PBE0-D3(BJ)//ωB97X-D3(BJ) predicts that gaseous SnFI (name: fluoroiodotin) (remark: not checked against measurements) has a vertical IP of 9.50 eV, an adiabatic ionization potential of 9.19 eV and an EA (adiabatic) of 1.57 eV.